TaNbMoP3 in R3, #146 by SevenNet-0 (machine-learned potential) → E_f -0.8 eV per atom
Cd3HgZn2Te6 in Cm, #8 by LAK → electron band mass 0.09 m0
ordered Sn0.3Si0.7 in R3m, #160 by HSE06 → computed E_gap 0.7 eV
LiPSe2 in Cc, #9 by PBE → E_f -0.5 eV per atom
Ti2SiN4 in Cc, #9 by PBE (remark: doubtful: it relaxed to a cell whose proportions differ from the given one's by over 8%) → directionally averaged hole effective mass (harmonic mean) 2.091 m0
caesium silver antimony chloride double perovskite in Fm-3m, #225 by r2SCAN → directionally averaged hole effective mass (harmonic mean) 0.406 m0
PdAu3Cu in P3m1 by rev-vdW-DF2 → density of states within about 0.2 eV of the Fermi energy 0.338 states/eV per atom
SnGeCO in R3m, #160 by SevenNet-0 (machine-learned potential) → E_f 0.0 eV per atom
Na2Cd3Te4 in P-43m, #215 by PET-OMAD-S (machine-learned potential) → volume 34 Å^3/atom
ordered GaTe0.75Se0.25 in P3m1, #156 by r2SCAN (remark: doubtful) → electron band mass 0.15 m0
CuZr in Cmcm, +3% biaxial strain in the (100) plane by r2SCAN → density of states within about 0.2 eV of the Fermi energy 0.938 states/eV per atom, average band velocity magnitude at E_F 2.504 10⁵ m/s, strain energy 17.32 meV atom⁻¹, mean biaxial stress (tension positive) 5.308 GPa
Cd4HgS5 in Imm2 by LDA → directionally averaged hole effective mass (harmonic mean) 0.171 m0, isotropic shear modulus μ (Hill approximation) 17.85 GPa, E_VRH 49.03 GPa